| Crystal | Space group | System | Theory | Result |
|---|---|---|---|---|
| CuIr2Zr3 | No. 65 | ε_[001] = -3%, uniaxial | WC | DOS within ~0.2 eV of EF 0.719 states/eV per atom |
| ordered MgSe0.125Te0.875 | No. 25 | ε_[010] = +4.5%, uniaxial | DFT-PBEsol | atomic volume 32.7 Å³ per atom |
| montroydite (HgO) | Pnma | - | HSE06+D3(BJ) | calculated Eg (direct) 2.710 eV; optical transition energy (median) 6.870 eV |
| Mg3P2 | No. 12 | - | DFT-PBEsol | me* 0.39 m₀ |
| ordered Sn0.25Ge0.75S | No. 47 | - | PET-MAD-S 1.6 (machine-learned potential) | lowest zone-centre optic mode frequency (negative when imaginary) -157.3 cm-1 |
| ordered Cd0.25Hg0.5Zn0.25Te | No. 82 | biaxial ε∥ = -0.8%, (001) plane | CAM-B3LYP | calculated Eg (direct) 2.949 eV |
| CoMn2NbO6 | P1 | - | hybrid DFT (HSE06) | arithmetic mean of the Voigt and Reuss shear moduli 54.51 GPa; E_VRH 146.3 GPa; largest local magnetic moment (spin contribution) 4.349 μ_B; Poisson's ratio (Hill) 0.342; longitudinal acoustic velocity (polycrystalline average) 6.492 km/s; vt (polycrystal) 3.184 km/s |
| AlCu4Lu5 | No. 123 | - | PET-OMat-S (machine-learned potential) | atomic volume 19.9 Å³ per atom |